ωB97M(2)//PBE0-D3(BJ) predicts that the gas-phase reaction ZrCp(OiPr)3 → ZrCpH(OiPr)2 + Me2CO (remark: not checked against measurements) has a ΔrH(298 K) of 205.8 kJ/mol.